Calculated properties

Formula; Space group; System; Theory; Remark; top zone-centre optical mode [cm^-1]
tetragonal Ga2Cu2La; I4/mmm, #139; -; DFT (LDA); without LO-TO splitting; 218
tetragonal GaPd2Si; P4/mmm, #123; -; PET-OMat-S (machine-learned potential); without LO-TO splitting; 250
tetragonal Al3CuRh2W2; P4mm, #99; -; PET-MAD-S 1.6 (machine-learned potential); without LO-TO splitting; 379
monoclinic Hf2ZrCaO7; C2, #5; biaxially strained by +2% in the (001) plane; DFT-r2SCAN; without LO-TO splitting; 824